DFT results

1. TlNi₃O₆ (thallium nickel oxide) [C2/m, No. 12]: r²SCAN+U occupation n_2p per O atom 4.9, DOS-weighted average of E − E_VBM over occupied O 2p states -3.60 eV